DFT results

* BBaLaS₄ (#11), 300 K: DFT-r2SCAN κ_lat (a axis) 0.76 W/mK, lattice thermal conductivity along the b axis 1.0 W/mK, κL along c 1.1 W/mK